Calculated properties

At the LAK on r²SCAN geometries level, a Zn atom (bonded to 4 O at 1.90 to 1.98 Å) in amorphous In-Ga-Zn oxide (In:Ga:Zn = 1:4:1) (defect-free, quenched sample 2) (remark: such values missed their lab check; a learned potential made the glass) shows a ⁶⁷Zn quadrupole coupling constant (C_Q) of 14.7 MHz.
At the r2SCAN meta-GGA level, an O atom (bonded to 2 In and 2 Zn; 3.37 Å from the defect) at interstitial H (charge -1; as H on metal; nearest metals In at 2.0 Å, In at 2.0 Å, Zn at 2.8 Å, In at 2.9 Å and In at 3.8 Å) in amorphous In-Zn oxide (In:Zn = 1:1) (remark: such values missed their lab check; a learned potential made the glass; usually not the lowest form at this charge) shows a ¹⁷O NMR quadrupolar coupling parameter C_Q of -2.79 MHz and an electric field gradient asymmetry parameter of 0.81.